Simulation summary

interstitial O atom in the vicinity of the a-ZrO₂/a-Al₂O₃ interface, interface 2, 4.4 Å into a-ZrO₂, charge +2: bonded to 2 O + 1 Zr, charge -2: bonded to 3 Zr; HISS (remark: one site in one model; shallow levels aren't counted; includes a wider rearrangement of the stack; the defect moves or rebonds away from this site; its depth differs with its charge); most stable defect charge state with the Fermi energy at the amorphous ZrO₂ valence-band edge: 2 e; equilibrium charge state at E_F = E_C in a-ZrO₂: -2 e